Within optB88-vdW on rev-vdW-DF2 geometries, an ordered monolayer of the thiol C6H5F9S (R-SH → RS* + H*, R = 1H,1H,2H,2H-perfluorohexyl, H* on a surface anion) on bare monoclinic HfO2(001) (3.79 molecules per nm², 1 per cell) (remark: not checked against measurements; the surface may rebuild to a lower form) is found to have a reaction energy per molecule (from the uncoated surface and the gas, negative if favourable) of -2.24 eV.
Within BEEF-vdW on rev-vdW-DF2 geometries, an ordered monolayer of the alcohol C10H5F17O (R-OH → RO* + ½ H2, R = 1H,1H,2H,2H-perfluorodecyl) on Ni(111) (clean surface) (surface density 3.21 molecules per nm², 1 in each cell) (remark: not checked against measurements) is found to have a reaction energy per molecule (from the uncoated surface and the gas, negative if favourable) of -0.97 eV and a work function of the uncoated surface of 5.28 eV.
Within BEEF-vdW on rev-vdW-DF2 geometries, an ordered monolayer of the phosphonic acid C12H27O3P (R-PO(OH)2 → RPO3H* + H*, R = dodecyl, H* on a surface anion) on uncoated AlN(10-10) substrate (surface density 4.32 molecules per nm², 2 in each cell) (remark: not checked against measurements; protons moved, so the layer isn't quite the equation's product; the molecules pull a cation off the surface, and may etch it) is found to have a reaction energy per molecule (from the uncoated surface and the gas, negative if favourable) of -6.02 eV.
Within rev-vdW-DF2, an ordered monolayer of the carboxylic acid C5H10O2 (R-COOH → RCOO* + ½ H2, R = butyl) on bare Ir(111) (5.24 molecules per nm², 1 per cell) (remark: not checked against measurements; a thicker slab probably binds a little more strongly) is found to have a reaction energy per molecule (from the uncoated surface and the gas, negative if favourable) of -1.02 eV and a reaction energy per area (from the uncoated surface and the gas, negative if favourable) of -5.4 eV/nm².
Within BEEF-vdW on rev-vdW-DF2 geometries, an ordered monolayer of the carboxylic acid C7H6O2 (R-COOH → RCOO* + ½ H2, R = phenyl) on Ta(110) (clean surface) (surface density 4.35 molecules per nm², 2 in each cell) (remark: not checked against measurements; a carboxylate has bent over, and binds through its carbon too) is found to have a reaction energy per molecule (from the uncoated surface and the gas, negative if favourable) of -2.97 eV.
Within rev-vdW-DF2, an ordered monolayer of the phosphonic acid C2H7O3P (R-PO(OH)2 → RPO3H* + ½ H2, R = ethyl) on Rh(111) (clean surface) (surface density 3.22 molecules per nm², 1 in each cell) (remark: not checked against measurements) is found to have a reaction energy per molecule (from the uncoated surface and the gas, negative if favourable) of -1.60 eV, a reaction energy per area (from the uncoated surface and the gas, negative if favourable) of -5.1 eV/nm² and a work function of the uncoated surface of 5.46 eV.
An ordered monolayer of the thiol C11H22S (R-SH → RS* + ½ H2, R = undec-10-enyl) on Au(111) (clean surface) (surface density 4.58 molecules per nm², 1 in each cell) was studied in rev-vdW-DF2 (remark: not checked against measurements; without the metal adatoms that real thiolates bind; without the herringbone reconstruction), where its reaction energy per molecule (from the uncoated surface and the gas, negative if favourable) equals -1.39 eV and its reaction energy per area (from the uncoated surface and the gas, negative if favourable) equals -6.3 eV/nm².
An ordered monolayer of the carboxylic acid C11H5F17O2 (R-COOH → RCOO* + ½ H2, R = 1H,1H,2H,2H-perfluorodecyl) on Al(111) (clean surface) (surface density 2.42 molecules per nm², 1 in each cell) was studied in optB88-vdW on rev-vdW-DF2 geometries (remark: not checked against measurements; a thicker slab binds a little more weakly), where its reaction energy per molecule (from the uncoated surface and the gas, negative if favourable) equals -2.90 eV.
An ordered monolayer of the thiol C7H8S (R-SH → RS* + H*, R = benzyl, H* on a surface anion) on clean alpha-Al2O3 (0001) (surface density 5.11 molecules per nm², 2 in each cell) was studied in rev-vdW-DF2 (remark: not checked against measurements), where its reaction energy per molecule (from the uncoated surface and the gas, negative if favourable) equals -1.78 eV and its reaction energy per area (from the uncoated surface and the gas, negative if favourable) equals -9.1 eV/nm².
Within BEEF-vdW on rev-vdW-DF2 geometries, an ordered monolayer of the sulfonic acid C6H6O3S (R-SO3H → RSO3* + ½ H2, R = phenyl) on Mo(110) (clean surface) (surface density 4.77 molecules per nm², 2 in each cell) (remark: not checked against measurements) is found to have a reaction energy per molecule (from the uncoated surface and the gas, negative if favourable) of -2.36 eV and a work function of the uncoated surface of 4.80 eV.
Within optB88-vdW on rev-vdW-DF2 geometries, an ordered monolayer of the aminosilane C11H19NSi (O-H* + R-SiMe2(NMe2) → O-SiMe2R* + HNMe2, R = benzyl) on β-Si3N4(0001) with 6.0 OH and 6.0 NH per nm² (2 molecules per nm², 1 per cell) (remark: not checked against measurements; the uncoated surface has a lower, rebuilt form) is found to have a reaction energy per molecule (from the uncoated surface and the gas, negative if favourable) of -1.40 eV.
An ordered monolayer of the amine C18H39N (R-NH2 → RNH2*, R = octadecyl) on clean rutile SnO2(110) (surface density 3.11 molecules per nm², 2 in each cell) was studied in BEEF-vdW on rev-vdW-DF2 geometries (remark: not checked against measurements; sensitive to the slab's thickness), where its reaction energy per molecule (from the uncoated surface and the gas, negative if favourable) equals -2.39 eV.